Y₈(CN₂)₃N₆ (space group P3̄1m, No. 162); HSE06; calculated E_gap 1.55 eV
ThUO4 (space group P4/mmm); r²SCAN; calculated E_gap 0.49 eV
(N₂)(N₂O₄) (space group P2₁/c, No. 14); HSE06; calculated E_gap 4.61 eV
MgZn₂In₄Al₃SnSbN₁₂ (space group P1, No. 1); G0W0 with spin-orbit coupling; calculated E_gap 1.96 eV
Ba₂Os₂Cu₄P₅ (space group I4/mmm, No. 139); PBEsol; calculated E_gap 0.00 eV
TaNbB₂ (space group Pmn2₁, No. 31); r²SCAN; calculated E_gap 0.00 eV
Zn4BeS5 (space group I-4m2); HSE06; calculated E_gap 3.76 eV
Ba2Mg4Cu6Si3 (space group R-3m); r²SCAN; calculated E_gap 0.00 eV
CsTaWN₄ (space group P3̄, No. 147); r2SCAN+rVV10; calculated E_gap 2.26 eV
Ge4SeS3 (space group P-1); evGW0; calculated E_gap 1.87 eV
Sr₂CuInO₄ (space group P2₁/c, No. 14); HSE06; calculated E_gap 3.33 eV
KBa₃ZnTa₃N₈ (space group P2₁/c, No. 14); HSE06; calculated E_gap 3.25 eV